Simulation summary

## Ca2Pd7GaP3 in I-4m2, neutral antisite palladium on the phosphorus sublattice (Pd_P) (4-fold site), pure-element reservoirs, 26-atom supercell
WC results
remark: doubtful: it includes the strain energy of another functional's geometry
energy of formation: 2.85 eV

## W4PtCuAl10 in I4/mmm, Fe substituting for Al (next to 8 Al and 4 W), 10% Fe
TPSS results
near-Fermi-level density of states (DOS, window half-width ≈ 0.4 eV): 0.552 states/eV per atom
near-E_F spin polarization: -5.38 %
total spin magnetic moment of the cell: 3.799 μ_B
largest on-site spin moment: 2.761 μ_B

## calcium metasilicate-walstromite, bismuth-for-silicon substitution (Bi_Si) (site 1 of 3), substituted fraction x = 1/6
HSE06 results
computed widest DOS gap near the Fermi level E_F: 3.782 eV
computed energy gap between occupied and unoccupied states: 1.620 eV
total spin magnetic moment of the cell: 1 μ_B
largest on-site spin moment: 0.335 μ_B

## GaAlAs2 in P1, tellurium-for-arsenic substitution (Te_As) (site 1 of 6), substituted fraction x = 1/12
MACE-MPA-0 (machine-learned potential) results
energy of substitution: 0.32 eV

## Ti2NSb in P63/mmc
r2SCAN results
unit-cell parameter a: 3.254 Å
lattice parameter c: 12.66 Å
calculated density: 6.625 g/cc
mean nearest-neighbour distance: 2.313 Å
closest atom–atom distance: 2.129 Å

## TiIrCuAl in F-43m, nickel-for-iridium substitution (Ni_Ir), substituted fraction x = 1/8
PBEsol results
near-Fermi-level density of states (DOS, window half-width ≈ 0.4 eV): 0.618 states/eV per atom

## Sc2MoMn in P4mm, (110) surface, 4.3 Å film
r2SCAN results
mean nearest-neighbour distance: 2.502 Å
vertical distance between the film's topmost and bottommost nuclei: 2.319 Å
closest atom–atom distance: 2.207 Å

## TiNbMoAl5 in P4/mmm
rev-vdW-DF2 results
near-Fermi-level density of states (DOS, window half-width ≈ 0.4 eV): 0.623 states/eV per atom

## YScRhPt in P4mm, neutral Rh vacancy, 32-atom cell, from the pure elements
PBEsol results
energy of formation: 1.70 eV

## TiAlV2C4 in C2/m
r2SCAN results
unit-cell parameter a: 9.956 Å
b lattice parameter: 2.961 Å
lattice parameter c: 5.123 Å
calculated density: 5.015 g/cc
mean nearest-neighbour distance: 2.078 Å
lattice parameter β (conventional cell): 99.69 degrees

## NaLiPo in P4/nmm, neutral sodium vacancy defect (Vac_Na), 24-atom simulation cell
PBEsol results
computed widest DOS gap near the Fermi level E_F: 1.298 eV
computed energy gap between occupied and unoccupied states: 0.000 eV

## CsRb3Sr4Sb4 in I4mm
PBEsol results
bulk modulus B: 16 GPa

## BaSr4Ca in P4/mmm, (101) slab, 13.3-Å-thick slab
BEEF-vdW results
vacuum work function: 2.66 eV

## La2Ni2GeSi in P4mm, neutral nickel vacancy defect (Vac_Ni), 24-atom simulation cell
HSE12 results
near-Fermi-level density of states (DOS, window half-width ≈ 0.4 eV): 0.517 states/eV per atom

## Ti5Nb3C2N6 in Pm
r²SCAN+SOC results
near-Fermi-level density of states (DOS, window half-width ≈ 0.4 eV): 0.385 states/eV per atom

## Rb2ReBr6 in Fm-3m, neutral rhenium vacancy defect (Vac_Re), 36-atom simulation cell
r2SCAN results
remark: not the ground state
largest on-site spin moment: 1.974 μ_B